Calculated properties

ReAl₂Si (space group #136), temperature: 300, mass of: Re, mass: 72.0
functional: Boltzmann equation in the hybrid HSE06, with Re's mass set to 72
⟨κ_l⟩ (300 K, BTE, HSE06, one element assigned a different mass): 15.32 W/(m·K)
lattice thermal conductivity along the most conductive direction at 300 K from the Boltzmann transport equation (HSE06, atomic mass of one element changed): 16.13 W/(m·K)
smallest principal value of the HSE06 BTE lattice thermal conductivity tensor at 300 K with the mass of one element artificially altered: 13.69 W/(m·K)
lattice thermal conductivity anisotropy ratio κ_max/κ_min at 300 K (BTE, HSE06, one element's mass changed): 1.18
HSE06-BTE mean phonon thermal conductivity κ_ph at 300 K with no isotope disorder and the mass of one element substituted: 15.43 W/(m·K)
average fractional linewidth Γ/ω at T = 300 K from the HSE06 phonon BTE with a fictitious mass for one atomic species: 0.67 %

RhSbO4 (space group I41md), temperature: 300, mass of: Rh, mass: 45.3
functional: Boltzmann equation in the hybrid HSE06, with Rh's mass set to 45.3
⟨κ_l⟩ (300 K, BTE, HSE06, one element assigned a different mass): 36.27 W/(m·K)
lattice thermal conductivity along the most conductive direction at 300 K from the Boltzmann transport equation (HSE06, atomic mass of one element changed): 44.18 W/(m·K)
smallest principal value of the HSE06 BTE lattice thermal conductivity tensor at 300 K with the mass of one element artificially altered: 32.32 W/(m·K)
lattice thermal conductivity anisotropy ratio κ_max/κ_min at 300 K (BTE, HSE06, one element's mass changed): 1.37
HSE06-BTE mean phonon thermal conductivity κ_ph at 300 K with no isotope disorder and the mass of one element substituted: 36.60 W/(m·K)
average fractional linewidth Γ/ω at T = 300 K from the HSE06 phonon BTE with a fictitious mass for one atomic species: 0.56 %

Mg₁₂SeS₂₂ (space group #143), temperature: 300, mass of: Se, mass: 32.1
functional: Boltzmann equation in the hybrid HSE06, with Se's mass set to 32.1
⟨κ_l⟩ (300 K, BTE, HSE06, one element assigned a different mass): 2.62 W/(m·K)
lattice thermal conductivity along the most conductive direction at 300 K from the Boltzmann transport equation (HSE06, atomic mass of one element changed): 2.79 W/(m·K)
smallest principal value of the HSE06 BTE lattice thermal conductivity tensor at 300 K with the mass of one element artificially altered: 2.26 W/(m·K)
lattice thermal conductivity anisotropy ratio κ_max/κ_min at 300 K (BTE, HSE06, one element's mass changed): 1.23
HSE06-BTE mean phonon thermal conductivity κ_ph at 300 K with no isotope disorder and the mass of one element substituted: 2.64 W/(m·K)
average fractional linewidth Γ/ω at T = 300 K from the HSE06 phonon BTE with a fictitious mass for one atomic species: 1.97 %

Sc₃GaZr₃O₁₂ (space group #146), temperature: 300, mass of: Sc, mass: 91.2
functional: Boltzmann equation in the hybrid HSE06, with Sc's mass set to 91.2
⟨κ_l⟩ (300 K, BTE, HSE06, one element assigned a different mass): 3.41 W/(m·K)
lattice thermal conductivity along the most conductive direction at 300 K from the Boltzmann transport equation (HSE06, atomic mass of one element changed): 3.85 W/(m·K)
smallest principal value of the HSE06 BTE lattice thermal conductivity tensor at 300 K with the mass of one element artificially altered: 3.19 W/(m·K)
lattice thermal conductivity anisotropy ratio κ_max/κ_min at 300 K (BTE, HSE06, one element's mass changed): 1.21
HSE06-BTE mean phonon thermal conductivity κ_ph at 300 K with no isotope disorder and the mass of one element substituted: 3.41 W/(m·K)
average fractional linewidth Γ/ω at T = 300 K from the HSE06 phonon BTE with a fictitious mass for one atomic species: 3.41 %

GaAlP2 (space group P-4m2), temperature: 300, mass of: Al, mass: 69.7
functional: Boltzmann equation in the hybrid HSE06, with Al's mass set to 69.7
⟨κ_l⟩ (300 K, BTE, HSE06, one element assigned a different mass): 110.71 W/(m·K)
lattice thermal conductivity along the most conductive direction at 300 K from the Boltzmann transport equation (HSE06, atomic mass of one element changed): 111.24 W/(m·K)
smallest principal value of the HSE06 BTE lattice thermal conductivity tensor at 300 K with the mass of one element artificially altered: 109.64 W/(m·K)
lattice thermal conductivity anisotropy ratio κ_max/κ_min at 300 K (BTE, HSE06, one element's mass changed): 1.01
HSE06-BTE mean phonon thermal conductivity κ_ph at 300 K with no isotope disorder and the mass of one element substituted: 116.95 W/(m·K)
average fractional linewidth Γ/ω at T = 300 K from the HSE06 phonon BTE with a fictitious mass for one atomic species: 0.60 %

beryllium orthovanadate (space group #81), temperature: 300, mass of: Be, mass: 24.3
functional: Boltzmann equation in the hybrid HSE06, with Be's mass set to 24.3
⟨κ_l⟩ (300 K, BTE, HSE06, one element assigned a different mass): 15.39 W/(m·K)
lattice thermal conductivity along the most conductive direction at 300 K from the Boltzmann transport equation (HSE06, atomic mass of one element changed): 15.81 W/(m·K)
smallest principal value of the HSE06 BTE lattice thermal conductivity tensor at 300 K with the mass of one element artificially altered: 15.18 W/(m·K)
lattice thermal conductivity anisotropy ratio κ_max/κ_min at 300 K (BTE, HSE06, one element's mass changed): 1.04
HSE06-BTE mean phonon thermal conductivity κ_ph at 300 K with no isotope disorder and the mass of one element substituted: 15.41 W/(m·K)
average fractional linewidth Γ/ω at T = 300 K from the HSE06 phonon BTE with a fictitious mass for one atomic species: 1.04 %

AuGaO₂ (space group #194), temperature: 300, mass of: Au, mass: 63.5
functional: Boltzmann equation in the hybrid HSE06, with Au's mass set to 63.5
⟨κ_l⟩ (300 K, BTE, HSE06, one element assigned a different mass): 25.40 W/(m·K)
lattice thermal conductivity along the most conductive direction at 300 K from the Boltzmann transport equation (HSE06, atomic mass of one element changed): 32.33 W/(m·K)
smallest principal value of the HSE06 BTE lattice thermal conductivity tensor at 300 K with the mass of one element artificially altered: 21.94 W/(m·K)
lattice thermal conductivity anisotropy ratio κ_max/κ_min at 300 K (BTE, HSE06, one element's mass changed): 1.47
HSE06-BTE mean phonon thermal conductivity κ_ph at 300 K with no isotope disorder and the mass of one element substituted: 25.61 W/(m·K)
average fractional linewidth Γ/ω at T = 300 K from the HSE06 phonon BTE with a fictitious mass for one atomic species: 1.56 %

InGa₃N₄ (space group #121), temperature: 300, mass of: In, mass: 69.7
functional: Boltzmann equation in the hybrid HSE06, with In's mass set to 69.7
⟨κ_l⟩ (300 K, BTE, HSE06, one element assigned a different mass): 128.84 W/(m·K)
lattice thermal conductivity along the most conductive direction at 300 K from the Boltzmann transport equation (HSE06, atomic mass of one element changed): 131.34 W/(m·K)
smallest principal value of the HSE06 BTE lattice thermal conductivity tensor at 300 K with the mass of one element artificially altered: 123.86 W/(m·K)
lattice thermal conductivity anisotropy ratio κ_max/κ_min at 300 K (BTE, HSE06, one element's mass changed): 1.06
HSE06-BTE mean phonon thermal conductivity κ_ph at 300 K with no isotope disorder and the mass of one element substituted: 151.88 W/(m·K)
average fractional linewidth Γ/ω at T = 300 K from the HSE06 phonon BTE with a fictitious mass for one atomic species: 0.20 %

Co₂Al₄O₉ (space group #165), temperature: 300, mass of: Co, mass: 69.7
functional: Boltzmann equation in the hybrid HSE06, with Co's mass set to 69.7
⟨κ_l⟩ (300 K, BTE, HSE06, one element assigned a different mass): 33.18 W/(m·K)
lattice thermal conductivity along the most conductive direction at 300 K from the Boltzmann transport equation (HSE06, atomic mass of one element changed): 33.34 W/(m·K)
smallest principal value of the HSE06 BTE lattice thermal conductivity tensor at 300 K with the mass of one element artificially altered: 32.85 W/(m·K)
lattice thermal conductivity anisotropy ratio κ_max/κ_min at 300 K (BTE, HSE06, one element's mass changed): 1.01
HSE06-BTE mean phonon thermal conductivity κ_ph at 300 K with no isotope disorder and the mass of one element substituted: 33.42 W/(m·K)
average fractional linewidth Γ/ω at T = 300 K from the HSE06 phonon BTE with a fictitious mass for one atomic species: 0.55 %

LiTaIrAl (space group F-43m), temperature: 300, mass of: Ir, mass: 27.0
functional: Boltzmann equation in the hybrid HSE06, with Ir's mass set to 27
⟨κ_l⟩ (300 K, BTE, HSE06, one element assigned a different mass): 35.25 W/(m·K)
lattice thermal conductivity along the most conductive direction at 300 K from the Boltzmann transport equation (HSE06, atomic mass of one element changed): 35.25 W/(m·K)
smallest principal value of the HSE06 BTE lattice thermal conductivity tensor at 300 K with the mass of one element artificially altered: 35.25 W/(m·K)
lattice thermal conductivity anisotropy ratio κ_max/κ_min at 300 K (BTE, HSE06, one element's mass changed): 1.00
HSE06-BTE mean phonon thermal conductivity κ_ph at 300 K with no isotope disorder and the mass of one element substituted: 35.46 W/(m·K)
average fractional linewidth Γ/ω at T = 300 K from the HSE06 phonon BTE with a fictitious mass for one atomic species: 0.38 %

MgMnO2 (space group R-3m), temperature: 300, grain: 20, mass of: Mn, mass: 24.3
functional: Boltzmann equation in the hybrid HSE06, with Mn's mass set to 24.3
remark: without scattering by spins
⟨κ_l⟩ (300 K, BTE, HSE06, one element assigned a different mass): 20.32 W/(m·K)
lattice thermal conductivity along the most conductive direction at 300 K from the Boltzmann transport equation (HSE06, atomic mass of one element changed): 20.76 W/(m·K)
smallest principal value of the HSE06 BTE lattice thermal conductivity tensor at 300 K with the mass of one element artificially altered: 20.10 W/(m·K)
lattice thermal conductivity anisotropy ratio κ_max/κ_min at 300 K (BTE, HSE06, one element's mass changed): 1.03
HSE06-BTE mean phonon thermal conductivity κ_ph at 300 K with no isotope disorder and the mass of one element substituted: 20.79 W/(m·K)
κ_L along a at 300 K (HSE06 BTE, one element's mass changed): 20.10 W/(m·K)

BaMgSn₂O₆ (space group #12), temperature: 300, mass of: Sn, mass: 195.0
functional: Boltzmann equation in the hybrid HSE06, with Sn's mass set to 195
⟨κ_l⟩ (300 K, BTE, HSE06, one element assigned a different mass): 4.81 W/(m·K)
lattice thermal conductivity along the most conductive direction at 300 K from the Boltzmann transport equation (HSE06, atomic mass of one element changed): 5.67 W/(m·K)
smallest principal value of the HSE06 BTE lattice thermal conductivity tensor at 300 K with the mass of one element artificially altered: 3.25 W/(m·K)
lattice thermal conductivity anisotropy ratio κ_max/κ_min at 300 K (BTE, HSE06, one element's mass changed): 1.74
HSE06-BTE mean phonon thermal conductivity κ_ph at 300 K with no isotope disorder and the mass of one element substituted: 4.90 W/(m·K)
average fractional linewidth Γ/ω at T = 300 K from the HSE06 phonon BTE with a fictitious mass for one atomic species: 1.89 %

KNiO2 (space group C2/m), temperature: 300, mass of: K, mass: 156.0
functional: Boltzmann equation in the hybrid HSE06, with K's mass set to 156
remark: without scattering by spins
⟨κ_l⟩ (300 K, BTE, HSE06, one element assigned a different mass): 6.23 W/(m·K)
lattice thermal conductivity along the most conductive direction at 300 K from the Boltzmann transport equation (HSE06, atomic mass of one element changed): 15.57 W/(m·K)
smallest principal value of the HSE06 BTE lattice thermal conductivity tensor at 300 K with the mass of one element artificially altered: 1.24 W/(m·K)
lattice thermal conductivity anisotropy ratio κ_max/κ_min at 300 K (BTE, HSE06, one element's mass changed): 12.58
HSE06-BTE mean phonon thermal conductivity κ_ph at 300 K with no isotope disorder and the mass of one element substituted: 6.45 W/(m·K)
κ_L along a at 300 K (HSE06 BTE, one element's mass changed): 1.89 W/(m·K)

Sn₄GeSi₃ (space group #215), temperature: 300, mass of: Ge, mass: 28.1
functional: Boltzmann equation in the hybrid HSE06, with Ge's mass set to 28.1
⟨κ_l⟩ (300 K, BTE, HSE06, one element assigned a different mass): 72.15 W/(m·K)
lattice thermal conductivity along the most conductive direction at 300 K from the Boltzmann transport equation (HSE06, atomic mass of one element changed): 72.15 W/(m·K)
smallest principal value of the HSE06 BTE lattice thermal conductivity tensor at 300 K with the mass of one element artificially altered: 72.15 W/(m·K)
lattice thermal conductivity anisotropy ratio κ_max/κ_min at 300 K (BTE, HSE06, one element's mass changed): 1.00
HSE06-BTE mean phonon thermal conductivity κ_ph at 300 K with no isotope disorder and the mass of one element substituted: 91.63 W/(m·K)
average fractional linewidth Γ/ω at T = 300 K from the HSE06 phonon BTE with a fictitious mass for one atomic species: 0.12 %

SnGe₂N₂ (space group #36), temperature: 300, mass of: Ge, mass: 28.1
functional: Boltzmann equation in the hybrid HSE06, with Ge's mass set to 28.1
⟨κ_l⟩ (300 K, BTE, HSE06, one element assigned a different mass): 28.59 W/(m·K)
lattice thermal conductivity along the most conductive direction at 300 K from the Boltzmann transport equation (HSE06, atomic mass of one element changed): 37.89 W/(m·K)
smallest principal value of the HSE06 BTE lattice thermal conductivity tensor at 300 K with the mass of one element artificially altered: 22.23 W/(m·K)
lattice thermal conductivity anisotropy ratio κ_max/κ_min at 300 K (BTE, HSE06, one element's mass changed): 1.70
HSE06-BTE mean phonon thermal conductivity κ_ph at 300 K with no isotope disorder and the mass of one element substituted: 30.76 W/(m·K)
average fractional linewidth Γ/ω at T = 300 K from the HSE06 phonon BTE with a fictitious mass for one atomic species: 0.50 %

bismuth pyrotitanate (space group #4), temperature: 300, mass of: Bi, mass: 139.0
functional: Boltzmann equation in the hybrid HSE06, with Bi's mass set to 139
⟨κ_l⟩ (300 K, BTE, HSE06, one element assigned a different mass): 1.44 W/(m·K)
lattice thermal conductivity along the most conductive direction at 300 K from the Boltzmann transport equation (HSE06, atomic mass of one element changed): 1.90 W/(m·K)
smallest principal value of the HSE06 BTE lattice thermal conductivity tensor at 300 K with the mass of one element artificially altered: 1.17 W/(m·K)
lattice thermal conductivity anisotropy ratio κ_max/κ_min at 300 K (BTE, HSE06, one element's mass changed): 1.62
HSE06-BTE mean phonon thermal conductivity κ_ph at 300 K with no isotope disorder and the mass of one element substituted: 1.44 W/(m·K)
average fractional linewidth Γ/ω at T = 300 K from the HSE06 phonon BTE with a fictitious mass for one atomic species: 6.34 %